At the HISS level, SrRhGa (P4/nmm, No. 129) (+0.75% equibiaxial strain in (001)) shows an electronic density of states near the Fermi level (within about 0.2 eV) of 0.131 states/eV per atom, an E_strain of 1.233 meV per atom and a mean in-plane normal stress in the tension-positive convention of 1.052 GPa.

At the SCAN+rVV10 level, LaPd₂Sn (R3̄m, No. 166) shows an electronic density of states near the Fermi level (within about 0.2 eV) of 0.610 states/eV per atom and an avg. Fermi velocity v_F of 5.472 10⁵ m/s.